methylated amorphous SiO2 (a model of SiOCH), with 2.8 Si-CH3 and 1.4 OH per nm², bis(ethylcyclopentadienyl)ruthenium adsorbed on a full inhibitor layer of octylphosphonic acid (bound by OctPO3H2 + OH* → PC8H18O3* + H2O; 0.7 per nm²), 1.45 nm² cell
functional: transition-state theory on r²SCAN+rVV10
remark: not checked against measurements; one patch of a glass that a learned potential made; the slab may have a lower form; with estimated vibrations
Arrhenius E$_a$ for molecular desorption at 250 °C: 0.78 eV
log10 of the pre-exponential factor for molecular desorption in s⁻¹ at 250 °C: 18.2
base-10 logarithm of the rate constant for desorption of the intact molecule in s⁻¹ at 150 °C: 8.9
base-10 logarithm of the rate constant for desorption of the intact molecule in s⁻¹ at 250 °C: 10.7
base-10 logarithm of the rate constant for desorption of the intact molecule in s⁻¹ at 350 °C: 11.9

amorphous Si3N4 with 4.3 NH2 and 4.3 NH per nm², (2,4-dimethylpentadienyl)(ethylcyclopentadienyl)ruthenium adsorbed on a full inhibitor layer of acetylacetone (enol) (bound by Hacac + NH2* → C5H7O2* + NH3; 3.4 per nm²), less one molecule per cell,, 1.16 nm² cell
functional: transition-state theory on HSE06-D3(BJ)//r²SCAN+rVV10
remark: not checked against measurements; crowded by its periodic images; one patch of a glass that a learned potential made; the slab has a lower form; with estimated vibrations
Arrhenius E$_a$ for molecular desorption at 250 °C: 0.78 eV
base-10 logarithm of the rate constant for desorption of the intact molecule in s⁻¹ at 150 °C: 9.6
base-10 logarithm of the rate constant for desorption of the intact molecule in s⁻¹ at 250 °C: 11.4
base-10 logarithm of the rate constant for desorption of the intact molecule in s⁻¹ at 350 °C: 12.6

bare W(110) slab, Mo(CO)6 adsorbed on a full inhibitor layer of benzaldehyde (bound by benzaldehyde → C7H5O* + ½ H2; 2.0 per nm²), less one molecule per cell,, 1.48 nm² supercell
functional: transition-state theory on r²SCAN+rVV10
remark: not checked against measurements; the adsorbed molecule has taken so much charge that it has all but reacted; with estimated vibrations
Arrhenius E$_a$ for molecular desorption at 250 °C: 5.43 eV
log10 of the pre-exponential factor for molecular desorption in s⁻¹ at 250 °C: 19.5
base-10 logarithm of the rate constant for desorption of the intact molecule in s⁻¹ at 150 °C: -45.2
base-10 logarithm of the rate constant for desorption of the intact molecule in s⁻¹ at 250 °C: -32.8
base-10 logarithm of the rate constant for desorption of the intact molecule in s⁻¹ at 350 °C: -24.4

amorphous Al$_2$O$_3$ film surface with an areal OH density of 7.2/nm², butanal adsorbed, 1.11 nm² supercell
functional: transition-state theory on r²SCAN+rVV10
remark: not checked against measurements; includes a surface proton's move; one patch of a glass that a learned potential made; the slab has a lower form
Arrhenius E$_a$ for molecular desorption at 250 °C: 1.07 eV
log10 of the pre-exponential factor for molecular desorption in s⁻¹ at 250 °C: 18.0
base-10 logarithm of the rate constant for desorption of the intact molecule in s⁻¹ at 150 °C: 5.2
base-10 logarithm of the rate constant for desorption of the intact molecule in s⁻¹ at 250 °C: 7.7
base-10 logarithm of the rate constant for desorption of the intact molecule in s⁻¹ at 350 °C: 9.3
base-10 logarithm of the rate constant for desorption of the intact molecule in s⁻¹ at 450 °C: 10.5

bare Ru(0001) slab, HfI4 adsorbed on a full inhibitor layer of butanethiol (bound by BuSH → C4H9S* + ½ H2; 5.7 per nm²), less one molecule per cell,, 1.57 nm² supercell
functional: transition-state theory on r²SCAN+rVV10
remark: not checked against measurements; it binds more strongly between the inhibitors; rates may be too high at low temperature; with estimated vibrations
Arrhenius E$_a$ for molecular desorption at 250 °C: 0.61 eV
log10 of the pre-exponential factor for molecular desorption in s⁻¹ at 250 °C: 17.8
base-10 logarithm of the rate constant for desorption of the intact molecule in s⁻¹ at 150 °C: 10.5
base-10 logarithm of the rate constant for desorption of the intact molecule in s⁻¹ at 250 °C: 11.9
base-10 logarithm of the rate constant for desorption of the intact molecule in s⁻¹ at 350 °C: 12.9

amorphous HfO$_2$ film surface with an areal OH density of 6.7/nm², tetrakis(ethylmethylamido)hafnium adsorbed on a full inhibitor layer of (dimethylamino)trimethylsilane (bound by SiMe3(NMe2) + H* → SiC3H9* + C2H7N; 2.5 per nm²), less one molecule per cell,, 1.19 nm² supercell
functional: transition-state theory on rev-vdW-DF2//r²SCAN+rVV10
remark: not checked against measurements; crowded by its periodic images; one patch of a glass that a learned potential made; with estimated vibrations
Arrhenius E$_a$ for molecular desorption at 250 °C: 0.91 eV
base-10 logarithm of the rate constant for desorption of the intact molecule in s⁻¹ at 150 °C: 9.6
base-10 logarithm of the rate constant for desorption of the intact molecule in s⁻¹ at 250 °C: 11.7
base-10 logarithm of the rate constant for desorption of the intact molecule in s⁻¹ at 350 °C: 13.1